Computed values

Formula; Space group; Functional; Remark; Formation energy from the elements [eV atom⁻¹]
KAlF₂Cl₂; P4/mmm; DFT (PBEsol); -; -2.59
Ta₃Al₂Si₄; C2; revTPSS; doubtful: it includes the strain energy of another functional's geometry; -0.51
Li₂SiSSe₂; Imm2; MS0; -; -0.96
Rb3AuCl2; Immm; r2SCAN meta-GGA; -; -1.56
TiTa₅C₆; P3̄m1; DFT (PBEsol); -; -0.74
BeAuVO₄; I4̄; r2SCAN meta-GGA; -; -1.94
Ge2Bi2Se5; R3m; DFT-LDA; doubtful: it includes the strain energy of another functional's geometry; -0.23
SrZrPd₂; P4/mmm; r2SCAN meta-GGA; doubtful: it includes the strain energy of another functional's geometry; -0.62
Hf2Zr3Ga; P4/mmm; DFT (PBEsol); -; -0.16
V₂IrCu; P4/mmm; DFT-LDA; -; -0.13
FeCdSn₂SbAs₃; Cm; r2SCAN meta-GGA; not the ground state; -0.04
Na2InGaS4; I-42m; HSE06 hybrid DFT; -; -1.01